DFT results

| Formula | Space group | Method | Calculated E_g [eV] |
|---|---|---|---|
| Hf3GeO8 | I-42m | DD-r2SCANH with spin-orbit coupling | 7.23 |